{"formula": "amorphous SiO2 with 4.1 OH per nm²", "case": "band of the O-H stretch of OH bonded to Hf and Si (one mode per cell) at the reacting site before the step O-H* + O-Hf(OMe)3* → (O)2Hf(OMe)2* + MeOH (earlier: Hf(OMe)4 monomer binds at O-H and loses OMe as MeOH), 1.5 nm² cell", "xc": "r²SCAN+rVV10", "remark": "not checked against measurements; one small patch, and a learned potential made the glass", "infrared intensity (per cell, field normal to the surface) [km/mol]": 5.1}